Computed values

| crystal | symmetry | case | theory | remark | formation energy [eV/atom] | observed |
|---|---|---|---|---|---|---|
| Al4HfZrC5 | R3m | - | BLYP | doubtful: it includes the strain energy of another functional's geometry | -0.61 | - |
| Zn2HfSiO6 | No. 146 | - | r2SCAN meta-GGA | doubtful: it includes the strain energy of another functional's geometry | -2.54 | - |
| KAg2AsO4 | I-42m | - | SevenNet-l3i5 (machine-learned potential) | - | -1.02 | - |
| Zn3HgTe4 | No. 38 | Imm2 order | MACE-MPA-0 (machine-learned potential) | - | -0.41 | - |
| Co3Ni2Ge2Si3 | No. 65 | - | r2SCAN+rVV10 | doubtful: it includes the strain energy of another functional's geometry | -0.23 | - |
| Ge3C | No. 156 | - | optB88-vdW | - | 0.98 | - |
| In2GaAlO6 | No. 8 | - | DFT (PBE) | doubtful: it includes the strain energy of another functional's geometry | -1.81 | - |
| Ti2RuNiSi2 | No. 166 | - | DFT-LDA | - | -0.44 | - |
| TiReTe4 | No. 187 | - | DFT-LDA | doubtful: it includes the strain energy of another functional's geometry | -0.21 | - |
| SnPbSi | No. 8 | - | DFT (PBE) | - | 0.23 | - |
| Sr2RuNbO6 | No. 87 | - | DFT (PBEsol) | - | -2.74 | - |
| Mg2HgZnS4 | No. 8 | - | DFT (PBEsol) | - | -0.91 | - |
| Co3CuBi8 | No. 148 | - | DFT (PBE) | - | 0.18 | - |
| InGaSb2 | No. 123 | - | DFT (PBE) | - | 0.10 | - |
| AuCu2In | F-43m | - | rVV10 | - | 0.02 | - |
| niobium digermanide (NbGe2) | No. 139 | - | PET-MAD-S 1.6 (machine-learned potential) | - | -0.22 | NbGe2 (P6222): formation enthalpy = -20.8 kcal/mol (298 K) |
| CdCl2 | P-3m1 | - | PET-MAD-S 1.6+D3(BJ) (machine-learned potential) | - | -1.42 | CdCl2 (R-3m): formation enthalpy = -1.344 eV/atom (298 K) |
| Hf2ZrNbSi4 | No. 25 | - | DFT (PBEsol) | - | -0.53 | - |
| Hf2Zr3N5 | No. 166 | - | PET-MAD-S 1.6 (machine-learned potential) | - | -1.95 | - |
| TaWSe3Te | No. 156 | - | PET-OMat-S (machine-learned potential) | doubtful: it includes the strain energy of another functional's geometry | -0.51 | - |
| RhCuAl2 | No. 123 | - | DFT (PBEsol) | - | -0.65 | - |
| Mg2CdHg2Te5 | No. 119 | - | MACE-MPA-0 (machine-learned potential) | - | -0.53 | - |
| Mn6PtNi | No. 123 | - | DFT (PBEsol) | - | -0.04 | - |
| Hf2IrNi | No. 123 | - | DFT (PBEsol) | - | -0.67 | - |